DFT results

| compound | space group | system | method | remark | result |
|---|---|---|---|---|---|
| CH2CCHCCH* dissociation into CH2CCH* and CHC* on Mo(111) | - | - | harmonic transition-state theory on r²SCAN+rVV10//rev-vdW-DF2 | the same calculation in rev-vdW-DF2 missed its lab check on barriers | log10 of the forward rate constant in s⁻¹ (200 °C) 6.9; log10 of the forward rate constant in s⁻¹ (300 °C) 8.0; log10 of the forward rate constant in s⁻¹ (400 °C) 8.8; log10 of the backward rate constant in s⁻¹ (300 °C, per site at unit coverages) -2.3; log10 of the reaction probability per collision from the gas (300 °C) 0.0 |
| Ba-substituted polar orthorhombic Hf0.5Zr0.5O2 with Ba on 3.12% of cation sites and 1.56% of the O sites vacant to compensate it | - | (111) film at +3% biaxial strain, one quasi-random Zr16Hf15BaO63 cell, single domain, axis 1 the long one and 3 along the polarization as counted from fluorite | LDA | not checked against measurements; functionals disagree widely | piezoelectric constant e33 -1.54 C/m² |
| Rh | Fm-3m, No. 225 | Si randomly substituted for Rh, 12.0 per 100 lattice sites, atoms at rest, averaged over directions | r²SCAN + Kubo-Greenwood on PBEsol geometries | not checked against measurements | residual resistivity 45.2 μΩ cm; residual resistivity per defect concentration 3.8 μΩ cm per % of sites |
| OH-terminated amorphous TiO2 (4.1 OH nm⁻²) | - | reaction O-H* + MoO2Cl2 → O-MoO2Cl* + HCl, 1.46 nm² cell, gas at 10 Pa | transition-state theory on optB88-vdW//r²SCAN+rVV10 | r2SCAN+rVV10 missed its lab check on sticking probabilities; a higher saddle may lie on the way; one patch of a glass that a learned potential made | log10 of the net rate per site in s⁻¹, ignoring competing reactions (150 °C) 4.3; log10 of the net rate per site in s⁻¹, ignoring competing reactions (250 °C) 4.2; log10 of the net rate per site in s⁻¹, ignoring competing reactions (350 °C) 4.2; log10 of the net rate per site in s⁻¹, ignoring competing reactions (450 °C) 4.0 |
| H2 as a molecular interstitial in an amorphous InGaZnO4 model obtained by cooling at 270 K ps⁻¹ | - | mean over sites beside voids | DD-PBE0 | a learned potential made the glass; not checked against measurements | lowest single-hop barrier (charge 0, H2 moves to another place) 0.67 eV; lowest single-hop barrier (charge 0, from H2 to one H on metal and a hydroxyl) 0.50 eV |
| amorphous InGaZnO_x (In/Ga/Zn molar ratio 1/4/1) | - | Zn atom (bonded to 4 O at 1.97 to 2.02 Å), defect-free, quenched sample 2 | HSE06 on r²SCAN geometries | such values missed their lab check; a learned potential made the glass | quadrupole coupling C_Q of ⁶⁷Zn 18.9 MHz |
| monoclinic HfO2 | - | vacancy–indium defect pair (V_O–In_Hf), charge +2, spin 1/2, on the O site with 3 Hf at a mean 2.08 Å, about C1 symmetry, nucleus: Hf with 7 O at 2.04 to 2.27 Å, 2.27 Å from the atom with the most spin | HSE06 | the isotropic part lacks core polarization | principal ¹⁷⁷Hf hyperfine value (smallest in size) -16.1 MHz; principal ¹⁷⁷Hf hyperfine value (middle in size) -16.8 MHz; principal ¹⁷⁷Hf hyperfine value (largest in size) -18.6 MHz |
| gaseous RuCp(CO) | - | name: carbonyl(cyclopentadienyl)ruthenium | B2GP-PLYP-D3(BJ)//ωB97X-D3(BJ) | not checked against measurements; spin-contaminated | anion vertical detachment energy 1.63 eV |
| CH2CHCHCHO/Ru(0001) | - | - | RPBE//rev-vdW-DF2 | the same calculation in rev-vdW-DF2 missed its lab check | formation energy (against CH4(g), H2O(g) and H2(g)) 4.79 eV |
| gas-phase dissociation Ru(acac)2(CO)2 → Ru(acac)2(CO) + CO | - | acac: acetylacetonato | ωB97M-V//ωB97X-D3(BJ) | not checked against measurements | bond dissociation energy at 0 K 1.60 eV |
| silicon-rich hydrogenated amorphous silicon nitride (SiN:H) with 13% H (modelled as Si52N56H16) | - | reaction Si-Si + H2O → Si-OH + H-Si of one molecule with one Si-Si bond, at one 2.34 Å bond picked as typical, with the attacked Si bonded to 3 N and 1 Si, and the leaving Si to 2 N and 2 Si at angles of 98°, 118° and 121° to the bond | PBE0-D3(BJ) on r²SCAN+rVV10 geometries | the glass is a bond-switching model | calculated gap of the cell at Γ (before the molecule comes) 4.08 eV; calculated gap of the cell at Γ (with the molecule beside it, before it reacts) 4.01 eV; calculated gap of the cell at Γ (in the product) 4.08 eV |
| an O vacancy in amorphous In-Ga-Zn oxide (In:Ga:Zn = 2:1:2) | - | - | HSE06 (relaxed in HSE06) | a learned potential made the glass; not checked against measurements; the RPA puts such levels lower in energy; leaves out sites that trap nothing; some of its traps are shallow in r2SCAN, and may ionise in a larger cell | standard deviation over sites of the transition level (+2/0) 0.39 eV; standard deviation over sites of the transition level (+2/0, after any downhill hop at each charge) 0.39 eV; standard deviation over sites of the transition level (+2/0, with both charges kept at one site) 0.29 eV |
| gas-phase reaction Ti(N(CH3)2)2Cl2 → TiH(N(CH3)2)Cl2 + CH3NCH2 | - | - | RPBE//PBE0-D3(BJ) | the same calculation in ωB97M-V missed its lab check on main-group barriers | activation enthalpy at 298 K (one step) 200.2 kJ/mol |
| Si3Ge (P-4m2) containing 1.5×10²¹ Sb atoms/cm³ in place of 4.17% of the Si atoms | - | ordered alloy, periodic array of neutral dopants, site beside 2 Si and 2 Ge, at the undoped r2SCAN lattice, site symmetry mm2, no spin-orbit coupling | TASK on r²SCAN geometries | not checked against measurements; another form is close in energy, and other methods may prefer it | band velocity relative to the undoped band's (corrected for the array's band folding, at the Fermi surface) 0.99; spectral weight kept by the unfolded band (at the Fermi surface) 96 %; share of the band on Sb (at the Fermi surface) 8.2 %; share of the band on the replaced atom before doping (at the Fermi surface) 3.0 % |
| amorphous oxide of In and Zn in the atomic ratio 2:1 | - | O atom (bonded to 3 In and 1 Zn; 2.00 Å from the defect) at an O vacancy (charge +2; the missing O was bonded to 3 In and 1 Zn; nearest metals In at 2.1 Å, In at 2.2 Å, Zn at 2.3 Å, In at 2.7 Å and Zn at 3.2 Å) | r2SCAN | such values missed their lab check; a learned potential made the glass; includes a lasting rearrangement of the glass | quadrupole coupling C_Q of ¹⁷O -1.56 MHz; field-gradient asymmetry η 0.40 |
| Si | - | chlorine–carbon defect pair (Cl_i–C_Si), charge -1, Cs but nearly C3v symmetry, atom: the defect's C, with 3 Si as neighbours | r2SCAN | - | single-atom (Einstein) wavenumber (stiffest axis, with all other atoms held) 657 cm-1; single-atom (Einstein) wavenumber (middle axis, with all other atoms held) 654 cm-1; single-atom (Einstein) wavenumber (softest axis, with all other atoms held) 418 cm-1 |
| amorphous SiO2 with 4.1 OH per nm² | - | reaction O-H* + MoO2Cl2 → O-MoO2Cl* + HCl at a full inhibitor layer of ethanol (bound by EtOH + OH* → C2H5O* + H2O; 3.4 per nm²), less one molecule per cell,, 1.45 nm² cell, gas at 10 Pa | transition-state theory on r²SCAN+rVV10 | not checked against measurements; one patch of a glass that a learned potential made; the slab has a lower form; with estimated vibrations | log10 of the rate constant of desorption of the gaseous product in s⁻¹ (400 °C) 12.2; log10 of the reaction probability per collision (400 °C) -4.0 |
| H–Si bond cleavage in adsorbed SiH, leaving H* and Si*, on tetragonal MoSi2(112) with Si termination | - | - | harmonic transition-state theory on rev-vdW-DF2 | this method missed its lab check on barriers; the saddle is mainly another motion than the bond's breaking | log10 of the backward rate constant in s⁻¹ (300 °C, per site at unit coverages) 5.8 |
| hydroxylated monoclinic ZrO2(-111), with 4.5 bridging OH per nm² | - | band of the bend of OH bonded to two Zr (the higher in wavenumber of 2 such; 5 modes per cell) at the reacting site before the step O-H* + HfCl4 → O-HfCl3* + HCl, 1.3 nm² cell | r²SCAN+rVV10 | such values missed their lab check in r2SCAN+rVV10 | harmonic wavenumber of the band's lowest mode 763 cm-1; harmonic wavenumber of the band's highest mode 784 cm-1 |
| restructured hydroxylated hexagonal La2O3(0001) carrying OH, following ligand exchange of 5.0 OH nm⁻² for F | - | 1.20 nm² cell | HSE06//r²SCAN+rVV10 | - | highest occupied level of the slab's upper half (relative to vacuum) -5.91 eV; lowest unoccupied level of the slab's upper half (relative to vacuum) -0.85 eV |
| 2H-MoS2 | P6_3/mmc, No. 194 | oxygen–nitrogen defect pair (O_S–N_S), 2H polytype, at the measured lattice, charge -1 | r2SCAN | such values missed their lab check, which had only other elements | initial-state Mo 3d binding-energy shift from the perfect crystal (mean over 3 atoms 1.7 Å from the defect's centre) -0.24 eV; initial-state S 2p binding-energy shift from the perfect crystal (mean over 4 atoms 3.4 Å from the defect's centre) -0.46 eV; initial-state S 2p binding-energy shift from the perfect crystal (mean over 7 atoms 3.5 Å from the defect's centre) -0.46 eV |
| the gas-phase dissociation AlHMe2⁺ → AlMe2 + H⁺ | - | - | ωB97M-V//ωB97X-D3(BJ) | not checked against measurements | dissociation energy at 0 K 7.94 eV |
| Al on W's site in a stack of monoclinic HfO2(010) between W(110) electrodes with 5.6 more O per nm² | - | in the electrode's outer plane at interface 1, at a site bonded to 1 O + 10 W, 9.4×10¹³ per cm² | LAK | one site in one model; not checked against measurements | formation energy at the electrode's Fermi level (against fcc Al and bcc W) -0.95 eV |
| trigonal Te | P3_121, No. 152 | substitutional boron dopant (B_Te) | DD-RSH-CAM | an unsure finite-size correction; spin-orbit coupling matters here, and is left out; a charge may not be stable; this method missed its lab check | transition level above valence band (-1/-3) 0.28 eV; transition level below conduction band (-1/-3) 0.16 eV |
| water attack on cluster-modeled InP (In(OH)2(H2O)-PH2) with In-P bond rupture in aqueous solution | - | 3 further explicit waters, in pure water, hydrolysis | PBE0-D3(BJ)/SMD//B3LYP-D4 | this method missed its lab check; rough, as its top isn't a saddle; the metal has fewer neighbors than in many solids, so may react far more easily than its film; the metal may hold too few waters; ωB97M-V's barriers on metals are below measured ones | Gibbs energy barrier at 25 °C (largest rise from the reactants or any minimum reached first) 107.4 kJ/mol; log10 of the Eyring rate per bond in s⁻¹ (25 °C, in pure water) -6.0 |
| OH⁻ + WF3 fragmentation channel in DEA to gaseous WF3(OH) | - | - | PBE0-D3(BJ)//ωB97X-D3(BJ) | not checked against measurements; a ground state's spin is unsure | thermochemical threshold energy at 0 K 2.79 eV |
| Sn3PdSr | I4mm, No. 107 | r2SCAN structure | PBEsol | - | product ρλ of resistivity and mean free path (constant mean free path, along a) 16.5 ×10⁻¹⁶ Ω m²; product ρλ of resistivity and mean free path (constant mean free path, along c) 24.3 ×10⁻¹⁶ Ω m²; product ρλ of resistivity and mean free path (constant mean free path, from the conductivity's mean over directions) 18.5 ×10⁻¹⁶ Ω m² |
| 4H-SiC | - | phosphorus–fluorine defect pair (P_Si–F_C), 4H polytype, charge +1, spin 1/2, on the hexagonal site of Si and the quasi-cubic site of C, about C1 symmetry, nucleus: Si with 4 C at 1.88 to 1.91 Å, 3.09 Å from the atom with the most spin | r²SCAN on HSE06 geometries | the isotropic part lacks core polarization | isotropic ²⁹Si hyperfine coupling a -21.9 MHz; axial ²⁹Si hyperfine coupling b (A∥ = a + 2b) -2.24 MHz |
| (11-20)-cut slab of B4 (wurtzite, P63mc) AlN with 10 cationic layers and vacuum on both sides | - | at -2% biaxial strain, bare | one-shot HSE06 on r²SCAN+rVV10 orbitals and geometries | this method missed its lab check; the k-mesh can miss a band edge | ionisation energy (from the bulk band edge, mean of both faces) 6.63 eV |
| the gas-phase dissociation InCl(NH2) → InCl + NH2 | - | - | B2GP-PLYP-D3(BJ)//ωB97X-D3(BJ) | not checked against measurements | bond dissociation energy at 0 K 0.85 eV |
| polar o-phase of Hf0.5Zr0.5O2 (Pca2_1) with Ge substituting 3.12% of the cations and 3.12% of the O sites left vacant without charge compensation | - | stress-free, one quasi-random Zr16Hf15GeO62 cell, single domain, axis 1 the long one and 3 along the polarization as counted from fluorite | HSE06 | not checked against measurements | piezoelectric constant e33 -1.29 C/m²; piezoelectric constant e31 -1.84 C/m²; piezoelectric constant e32 -1.68 C/m²; piezoelectric constant e15 -0.30 C/m²; piezoelectric constant e24 0.58 C/m² |
| the gas-phase dissociative ionization e⁻ + WF5(NHMe) → WF4(NHMe) + F⁺ + 2 e⁻ | - | - | r²SCAN-D4//ωB97X-D3(BJ) | not checked against measurements | thermochemical threshold energy at 0 K 22.30 eV |